Simulation summary

Sc₄Nb₄Bi₃As (Amm2, orthorhombic) was studied in r²SCAN, where its atomic volume equals 21.4 Å^3/atom.